Computed values

Calculations on RbSbF5 (space group No. 1) with G0W0@r2SCAN yield a computed fundamental band gap from G₀W₀ of 7.26 eV. Calculations on a La8MnIr24Ga15(111) slab (space group No. 35) with r2SCAN meta-GGA yield an E_surf of 1.72 J/m2. Calculations on Ba24Zr5VO36 (space group No. 2) with r2SCAN meta-GGA (remark: the magnetic order is undecided) yield a site magnetic moment (max.) of 0.77 μB, a magnetic polarization J of 0.01 T and an energy change from FM to the most stable non-FM ordering of 0.0 meV per magnetic atom. Calculations on As on the Te site in SnGeTe2 (space group No. 6) with the study of a defect (r2SCAN+rVV10, against HSE06's band edges) yield a ΔHf of the defect at EF = E_VBM + Eg/2 in its most favorable growth limit of 0.10 eV and a defect formation energy at mid-gap on the lowest-energy site under the most favorable growth conditions of 0.10 eV.